Simulation summary

Task: estimate the LAK on r2SCAN geometries result for an O atom (neighbours Zn at 1.87 Å (which has 4 O), In at 2.04 Å (5 O), In at 2.10 Å (4 O); 2.84 Å from the defect) at interstitial H (charge -1; as H on metal; nearest metals In at 1.7 Å, Ga at 2.8 Å, Ga at 3.5 Å and Zn at 3.7 Å) in reduced-density amorphous InGaZnO4 (ρ = 4.75 g cm⁻³) (remark: such values missed their lab check; a learned potential made the glass; usually not the lowest form at this charge).
Answer: nuclear quadrupole coupling constant C_Q of ¹⁷O 3.88 MHz and EFG tensor asymmetry 0.22